Simulation summary

1. In2BiAs [P-4m2]: r²SCAN+rVV10 density 6.51 g/cm^3, energy above the convex hull of competing phases 45 meV atom⁻¹, cohesive energy (E_coh) 2.88 eV per atom, electronic density of states at the Fermi level N(EF) 0.01 per eV per atom
2. KO2Tm [R-3m]: r2SCAN density 6.50 g/cm^3, energy above the convex hull of competing phases -158 meV atom⁻¹
3. C2Hf2Zr [R-3m]: r2SCAN density 10.32 g/cm^3, energy above the convex hull of competing phases 46 meV atom⁻¹, cohesive energy (E_coh) 7.63 eV per atom, electronic density of states at the Fermi level N(EF) 0.49 per eV per atom
4. BiO4Sc [P2/c]: r²SCAN+rVV10 density 7.03 g/cm^3, energy above the convex hull of competing phases 20 meV atom⁻¹, cohesive energy (E_coh) 5.20 eV per atom
5. Ir3Zn5 [Amm2]: r2SCAN density 13.58 g/cm^3, cohesive energy (E_coh) 3.75 eV per atom, electronic density of states at the Fermi level N(EF) 0.353 per eV per atom
6. RuSb [Pnma]: r²SCAN+rVV10 density 10.11 g/cm^3, energy above the convex hull of competing phases 64 meV atom⁻¹, cohesive energy (E_coh) 4.90 eV per atom, electronic density of states at the Fermi level N(EF) 0.94 per eV per atom
7. Ag4Mg2Sr [I4/mmm]: r2SCAN density 6.33 g/cm^3, energy above the convex hull of competing phases 17 meV atom⁻¹, cohesive energy (E_coh) 2.61 eV per atom, electronic density of states at the Fermi level N(EF) 0.38 per eV per atom
8. Ni2SeY2 [R-3m]: r2SCAN density 6.13 g/cm^3, energy above the convex hull of competing phases -9 meV atom⁻¹, cohesive energy (E_coh) 5.08 eV per atom, electronic density of states at the Fermi level N(EF) 0.57 per eV per atom